First-principles data

BEEF-vdW predicts that the AgSn4Se5 (110) surface [I4/m] (6.5 Å film) has an average DOS within approximately ±0.2 eV of the Fermi level of 0.400 states/eV per atom.

r2SCAN meta-GGA predicts that AgSnBi [I4mm] has an average DOS within approximately ±0.2 eV of the Fermi level of 0.451 states/eV per atom.

GGA-PBEsol predicts that a (0001) film of TiZn3 (about 8 Å thick) has an average DOS within approximately ±0.2 eV of the Fermi level of 0.875 states/eV per atom.

HISS predicts that the VCo2Si3 (11-20) surface [R3m] (5.6 Å film) has an average DOS within approximately ±0.2 eV of the Fermi level of 0.392 states/eV per atom.